Calculated properties

[DFT (LDA)] SnMn₂Se₄ [I-42m]: volume = 23.6 Å³/atom
[SG4] Ba₃SiO [Imma]: volume = 29.5 Å³/atom